Computed values

ZrHfO4 (Pc), W replacing Hf (WHf), polar orthorhombic phase, Hf and Zr in alternate (001) planes, charge -2, spin 1, about C1 symmetry, nucleus: W with 6 O at 2.07 to 2.28 Å and 1 Zr at 2.87 Å, part of the defect and with the most spin by r2SCAN on HSE06 geometries (remark: transition-metal guests' couplings missed their lab check; this charge is never the stable one; the orbital term is left out, and may be large; the isotropic part lacks core polarization; in a test radical the isotropic part was over 25% off the all-electron value) → axial ¹⁸³W hyperfine coupling b (A∥ = a + 2b) 5.55 MHz